Calculated properties

the reaction Al(CH3)2Cl* → Al(CH3)2* + Cl* on Al/Ni-terminated NiAl(110) precovered with 12.8 Al per nm² (0.94 nm² cell) was studied in rev-vdW-DF2 (remark: this method puts whole depositions too far uphill; an adsorbed state may be short-lived; the surface itself rearranges), where its surface reaction energy ΔE, each adsorbate in its own cell equals 0.22 eV.

Within LAK on r²SCAN geometries, an O atom (bonded to 1 In and 2 Ga; 2.80 Å from the defect) at interstitial H (charge -1; as H on metal; nearest metals Ga at 1.9 Å, In at 1.9 Å, Ga at 3.0 Å, Ga at 3.2 Å and Ga at 3.5 Å) in amorphous In-Ga oxide (In:Ga = 1:5) (remark: such values missed their lab check; a learned potential made the glass; usually not the lowest form at this charge) is found to have a C_Q (e²qQ/h) of ¹⁷O of 5.21 MHz.

The recoil ejection of AlF from the surface of fluorinated α-Al2O3(0001), with 15.3 bridging F per nm², then modified (O replaced by 2 F: 4.4 per nm²) (outward-normal kick to the whole AlF group incl. shared ligands, 5 Al-F and 1 F-Al bonds to the surface, Al 1.17 Å below the highest atom, 1.37 nm² cell, 0 K) was studied in r²SCAN molecular dynamics (remark: not checked against measurements; may be off, as the trajectory didn't conserve energy well; it passes close to another atom; the threshold for a recoil of one of its atoms alone could be quite different), where its threshold energy for recoil ejection of Al in the form of AlF3 equals 9.73 eV.

Within transition-state theory on HSE06-D3(BJ)//r²SCAN+rVV10, the reaction Mg-O-H* + AlMe3 → Mg-O-AlMe2* + CH4 (next cycle's ligand exchange; following O-H* + MgCp2 → O-Mg(C5H5)* + CpH and then O-Mg(C5H5)* + H2O → O-Mg(OH)* + CpH; the grafted Mg is bonded to two O and one OH of the surface) on α-cristobalite SiO2(101) surface with 4.9 single silanol groups/nm² (slab area 1.63 nm² per cell) (remark: r2SCAN+rVV10 missed its lab check on barriers; other bonds change too; the reference surface relaxed to a lower form; the starting fragment isn't quite the equation's; the surface rearranged as it relaxed) is found to have a base-10 log of the elementary-step rate constant, in s⁻¹, from the adsorbed initial state at 100 °C of -2.1, a base-10 log of the elementary-step rate constant, in s⁻¹, from the adsorbed initial state at 200 °C of 1.0, a base-10 log of the elementary-step rate constant, in s⁻¹, from the adsorbed initial state at 300 °C of 3.1 and a base-10 log of the elementary-step rate constant, in s⁻¹, from the adsorbed initial state at 400 °C of 4.5.